First-principles data

When C (carbon) [No. 227] (under uniaxial tension along [100], all other stress components relaxed) is calculated with r²SCAN, the volume change (at 30% tensile strain) is 33.8 %, the volume change (at 32.5% tensile strain) is 37.6 %, the volume change (at 35% tensile strain) is 41.6 %, the volume change (at 37.5% tensile strain) is 45.6 %, the volume change (at 40% tensile strain) is 49.9 % and the volume change (at 42.5% tensile strain) is 53.9 %.
We ran r2SCAN+rVV10//rev-vdW-DF2 on the H-transfer step from adsorbed BHCl to the Mo(110) surface, BHCl* → BCl* + H* (remark: the same calculation in rev-vdW-DF2 missed its lab check) and found that its activation barrier from the adsorbed reactant is 0.23 eV.
We ran r2SCAN + T-matrix and Boltzmann transport on interstitial Fe in beta-Si3N4 [P63/m] (charge +1, 3 unpaired electrons, no free-carrier scattering, 1e20 defects/cm³) (remark: this method missed its lab check on dopants that give free carriers; the defect's scattering is probably a little low; leaves out scattering by the defect's spin or reorientation; this method makes the pure crystal's conductivity far too high) and found that its mean phonon-defect scattering rate (2 THz) is 0.91 ns⁻¹, its mean phonon-defect scattering rate (3 THz) is 9.9 ns⁻¹, its mean phonon-defect scattering rate (4 THz) is 290 ns⁻¹, its mean phonon-defect scattering rate (6 THz) is 8.3 ns⁻¹, its mean phonon-defect scattering rate (8 THz) is 14 ns⁻¹ and its mean phonon-defect scattering rate (12 THz) is 28 ns⁻¹.
When an O atom (neighbours Ga at 1.80 Å (which has 4 O), Zn at 1.91 Å (2 O), In at 2.12 Å (5 O); 3.22 Å from the defect) at an O vacancy (charge 0; the missing O was bonded to 2 In, 1 Ga and 1 Zn; nearest metals Ga at 1.6 Å, Zn at 1.7 Å, In at 2.5 Å, In at 3.2 Å and Ga at 3.8 Å) in low-density a-InGaZnO4 model with ρ = 5.24 g·cm⁻³ is calculated with r2SCAN ΔSCF (remark: not checked against measurements; a learned potential made the glass), the core-level O 1s binding-energy shift (relative to its element's mean in the defect-free film) is -0.76 eV.
We ran rev-vdW-DF2 on Ru(10-10) with one top-layer Ru atom replaced by B (remark: this method missed its lab check on pure metals) and found that its substitution energy (B taken from gaseous BH3 minus 3/2 H2, Ru returned to solid Ru) is -1.29 eV and its segregation energy (from the like site 4.6 Å deep, negative if this site is favored) is -2.22 eV.
We ran HISS on a complex of the hydrogen interstitial and the hydrogen interstitial (H_i–H_i) in low quartz (silica) (net magnetization 1 μB (q = -1), 0 μB (q = -2)) (remark: one charge is never the lowest (negative U); the pair isn't bound at some charges; such values missed their lab check) and found that its relaxation energy (charge -1, from the geometry of charge -2) is 2.71 eV and its relaxation energy (charge -2, from the geometry of charge -1) is 2.77 eV.
We ran r2SCAN+rVV10 on the reaction [C6H5N]H* + Hf(MeCp)2Me(OMe) → [C6H5N]Hf(MeCp)2(OMe)* + CH4 (Hf(MeCp)2Me(OMe) = methoxo(methyl)bis(methylcyclopentadienyl)hafnium) at a full inhibitor layer of aniline (bound by aniline → C6H6N* + ½ H2; 2.0 per nm²) on clean W(110) (in-plane cell area 1.48 nm²) (remark: a spectator ligand has slipped on or left its metal) and found that its Bader charge of the reacting N atom at the transition state is -1.32 e, its Bader charge of the reacting H atom at the transition state is 0.33 e, its Bader charge of the reacting Hf atom at the transition state is 2.37 e and its Bader charge of the reacting C atom at the transition state is -0.45 e.
We ran ωB97M-V//ωB97X-D3(BJ) on the gas-phase dissociation SbCl2(OEt) → SbCl2 + OEt (remark: not checked against measurements; a structure keeps a stray imaginary mode) and found that its bond dissociation energy at 0 K is 3.05 eV.
We ran a mean-field microkinetic model on r2SCAN+rVV10//rev-vdW-DF2 (worse than guessing on published processes) on thermal ALD of WSi2 on Si-terminated tetragonal WSi2(112) from W(C6H6)2, then Si2H6 (doses: 10 Pa for 2 s then 100 Pa for 10 s, with 5 s purges) (remark: this model missed its lab check; the model has no sink for the precursor's carbon, so any that stays limits growth; saturation is unsure, as dense layers rebuild the surface; no growth of WSi2, with solid SiC favoured; that may be false, as this functional puts deposition too far uphill) and found that its net Si growth per cycle (300 °C) is 0.00 atoms/nm², its net W growth per cycle (300 °C) is 0.00 atoms/nm², its net Si growth per cycle (400 °C) is 0.00 atoms/nm² and its net W growth per cycle (400 °C) is 0.00 atoms/nm².
We ran ωB97M-V//ωB97X-D3(BJ) on the gas-phase O-loss channel [MoO(OH)2]⁺ → [Mo(OH)2]⁺ + O (remark: not checked against measurements) and found that its dissociation energy at 0 K is 5.69 eV.
When the Σ57 (227)[1-10] symmetric tilt grain boundary in fcc Cu is calculated with GGA-PBEsol (remark: the same calculation in r2SCAN missed its lab check; a lower structure may exist), the grain boundary energy is 0.665 J/m².
We ran DD-PBE0 on r2SCAN+rVV10 geometries on Nd-substituted SrTiO3 perovskite (2 Nd replacing Sr, 1 Sr vacancy, 4-f.u. cell) (energetically most favorable arrangement found, stress-free monoclinic cell (Cm)) (remark: not checked against measurements; 4f levels left out) and found that its computed band gap is 3.67 eV.
We ran GGA-PBEsol on the (110) twin boundary in B20 CoSi (remark: not checked against measurements; a lower structure may exist; the cut leaves faces that lie above the crystal's plain ones) and found that its work of separation is 4.27 J/m².
We ran HSE on manganese incorporated on the hafnium sublattice (Mn_Hf) in monoclinic hafnium oxide [No. 14] (remark: this charge state isn't settled) and found that its distance from the Mn atom to its nearest neighbour, O (charge -1) is 1.86 Å, its displacement of the Mn atom from the lattice site (charge -1) is 0.26 Å, its distance from the Mn atom to its nearest neighbour, O (charge -2) is 2.07 Å and its displacement of the Mn atom from the lattice site (charge -2) is 0.08 Å.
We ran ωB97M-V/SMD//B3LYP-D4 on the first transition state in the aqueous cleavage of the Al-F bond of AlF2(H2O)3-F by HF (3 further explicit waters, etchant at 1 mol/L, a path on which the metal first binds the new group; at this point: Al-F forms and H transfer) and found that its Al-F Wiberg bond order (bond to the leaving group) is 0.49, its intrinsic atomic orbital charge on the central Al is 1.56 e, its intrinsic atomic orbital charge on the leaving F is -0.69 e and its Al-F Wiberg bond order (forming bond) is 0.13.
We ran transition-state theory on r2SCAN+rVV10 on the reaction RuO4 → RuO3* + O* at a full inhibitor layer of N,N-dimethylaniline (bound by PhNMe2 → C8H10N* + ½ H2; 2.2 per nm²), less one molecule per cell, on bare TiN(100) slab (1.78 nm² periodic slab, gas held at 10 Pa) (remark: not checked against measurements; from a constrained structure, not a true saddle; its electronic state is in doubt; with estimated vibrations) and found that its log10 of the reaction probability per collision (250 °C) is 0.0.
We ran PBEsol on r2SCAN+rVV10 geometries on rutile TiO2 with 2 Y for Ti and 1 O vacancy in 8 formula units (lowest arrangement found, stress-free, space group Imm2, the ideal rutile cell's axes a ≤ b) (remark: not checked against measurements) and found that its mean Born effective charge of Ti along a is 5.16 e, its mean Born effective charge of Ti along b is 5.16 e, its mean Born effective charge of Ti along c is 5.91 e, its mean Born effective charge of Y along a is 4.06 e, its mean Born effective charge of Y along b is 4.06 e and its mean Born effective charge of Y along c is 4.74 e.
When CaRhSn2 [No. 63] (DFT-r2SCAN optimised structure, a0 < c0 < b0) is calculated with r²SCAN, the ballistic conductance per area (across the (111) plane) is 0.432 ×10¹⁵ S/m².
We ran scalar-relativistic r2SCAN on an isolated pair of neutral He and Si atoms (lowest electronic state found, classical scattering by the repulsive part of the potential, by centre-of-mass energy) (remark: not checked against measurements) and found that its momentum-transfer cross section (at 100 eV) is 1.11 Å², its momentum-transfer cross section (at 300 eV) is 0.484 Å², its momentum-transfer cross section (at 1000 eV) is 0.144 Å² and its momentum-transfer cross section (at 3000 eV) is 0.0413 Å².
When an O atom (bonded to 3 In and 1 Zn; 3.12 Å from the defect) at an O vacancy holding one H (charge +1; as H on metal; the missing O was bonded to 2 In and 2 Zn; nearest metals Zn at 1.9 Å, In at 2.1 Å, In at 2.3 Å, Zn at 2.9 Å and Zn at 3.5 Å) in non-crystalline In-Zn oxide of metal composition In:Zn = 1:2 is calculated with r²SCAN (remark: such values missed their lab check; a learned potential made the glass), the quadrupole coupling C_Q of ¹⁷O is 2.08 MHz and the field-gradient asymmetry η is 0.51.
When chromium incorporated on the scandium sublattice (Cr_Sc) in L12 scandium trialuminide is calculated with r²SCAN (remark: not checked against measurements), the isotropic principal value of the elastic dipole (positive if it expands the crystal) is -4.0 eV.
We ran r2SCAN + SOC on KAu5 [No. 191] (r²SCAN geometry) and found that its mean Fermi velocity is 10.2 ×10⁵ m/s.
When an O atom (bonded to 2 C) of gaseous 1-methoxy-2-methyl-2-propanol (Hmmp) (gas phase, single molecule) is calculated with HSE06 ΔSCF on r2SCAN+rVV10 geometries, the core-level O 1s binding energy (from the vacuum level, calibrated to one measured line) is 538.56 eV and the core-level O 1s binding-energy shift (relative to O bonded to 2 H in gaseous H2O) is -1.34 eV.
When the surface reaction cyclo[CH(SiH3)CHCHCHCH](ads) → Cp(ads) + SiH3(ads) on Si-terminated IrSi(011) in the b < a < c setting is calculated with rev-vdW-DF2 (remark: a much lower path may exist; it probably has a faster way to split), the Si-C distance in the transition state (breaking bond) is 2.23 Å, the magnitude of the transition state's imaginary frequency (rigid slab) is 201 cm-1, the net Bader charge on the adsorbate in the transition state is -0.83 e and the zero-point correction to the forward barrier is -0.08 eV.
We ran HSE on Sc-doped wurtzite GaN with Sc on 8.33% of cation sites (fully relaxed, single Ga44Sc4N48 SQS) (remark: not checked against measurements) and found that its static permittivity perpendicular to c (at fixed strain) is 9.54 and its static permittivity along c (at fixed strain) is 10.82.
When the reaction P=O + NH3 → P(NH2)-OH of one molecule with one P=O bond in borophosphosilicate glass with three B and two P to 14 Si (modelled as Si28B6P4O75) (at one 1.45 Å bond picked as typical, with the attacked P bonded to O at 1.45, O at 1.57, O at 1.57 and O at 1.60 Å, and the double bond's O to 1 P) is calculated with r2SCAN+rVV10 (remark: barely checked against measurements; the glass is a bond-switching model; other bonds change too; probably about 0.2 eV too low, to judge by coupled cluster on molecules; includes the molecule's move from another atom, where it may react more easily), the activation barrier (from the molecule's lowest state beside the bond) is 1.18 eV.
We ran a collision-limit estimate on PBE0-D3(BJ) on the gas-phase reaction SeH(hmds) → SeH + hmds (hmds: bis(trimethylsilyl)amido) (remark: not checked against measurements) and found that its log10 of an upper bound on the high-pressure rate constant in s⁻¹ (200 °C) is -8.6, its log10 of an upper bound on the high-pressure rate constant in s⁻¹ (300 °C) is -3.9 and its log10 of an upper bound on the high-pressure rate constant in s⁻¹ (400 °C) is -0.6.
When the reaction O(surface) + F2(g) → 2 F(surface) + 1/2 O2(g) on fluorinated α-Al2O3(0001), with 15.3 bridging F per nm², after replacing 2.9 O per nm² by 2 F each (1.37 nm² slab cell) is calculated with r2SCAN+rVV10 (remark: not checked against measurements; a rebuilt layer, which a real surface needn't reach), the mean reaction energy (from zero up to this coverage) is -3.73 eV.
When a bilayer of H-MoSTe (Te-Mo-S from the bottom) on WSe2 sliding from AbA BcB to AbA CaC stacking (sites lettered from the bottom, anions in capitals, strained to a common lattice) is calculated with DFT-LDA (remark: not checked against measurements), the peak interlayer shear stress (out of AbA CaC stacking) is 602 MPa.
When an In atom (with a share of the trapped electrons; neighbours O at 2.07, 2.13 and 2.13 Å; H at 2.34 Å; nearest metal In at 2.97 Å; 1.66 Å from the defect) at an O vacancy holding one H (charge -1; as H on metal; the missing O was bonded to 3 In and 1 Zn; nearest metals In at 1.7 Å, In at 2.0 Å, In at 2.3 Å, In at 3.5 Å and In at 3.9 Å) in amorphous 10:1:1 indium-gallium-zinc oxide is calculated with r²SCAN (remark: not checked against measurements; a learned potential made the glass; it may ionize in a larger cell; metals trap two of the electrons, and in HSE06 such forms are almost never as stable as charge +1; without the cell's charged background, about 0.2 eV higher per unit of positive charge; with the core hole its sign may differ), the initial-state In 1s binding-energy shift (relative to its element's mean in the defect-free film) is 0.54 eV and the initial-state In 1s binding-energy shift (relative to the same atom without the defect) is 0.49 eV.
When Cd on Al's site in wurtzite AlN [P63mc] (in its lowest form at each charge) is calculated with DD-r2SCAN (remark: not checked against measurements), the lowest principal value of the elastic dipole (positive if it expands the crystal) (charge -1, Fermi level at the valence band top) is 8.3 eV, the middle principal value of the elastic dipole (positive if it expands the crystal) (charge -1, Fermi level at the valence band top) is 17.9 eV and the highest principal value of the elastic dipole (positive if it expands the crystal) (charge -1, Fermi level at the valence band top) is 17.9 eV.
We ran HSE06 (partly with r2SCAN force constants) + T-matrix and Boltzmann transport on zinc incorporated on the germanium sublattice (Zn_Ge) in zinc-blende Ge0.5Si0.5 [No. 216] (ordered structure, -2 charge state, defect concentration 1×10²⁰ cm⁻³, electron-phonon scattering neglected) (remark: the same calculation in r2SCAN missed its lab check on dopants that give free carriers; the real, disordered material conducts heat much less well) and found that its mean phonon-defect scattering rate from the force-constant change alone (0.5 THz) is 0.0064 ns⁻¹, its mean phonon-defect scattering rate from the force-constant change alone (1 THz) is 0.10 ns⁻¹, its mean phonon-defect scattering rate from the force-constant change alone (1.5 THz) is 0.60 ns⁻¹, its mean phonon-defect scattering rate from the force-constant change alone (2 THz) is 3.2 ns⁻¹, its mean phonon-defect scattering rate from the force-constant change alone (3 THz) is 62 ns⁻¹ and its mean phonon-defect scattering rate from the force-constant change alone (4 THz) is 40 ns⁻¹.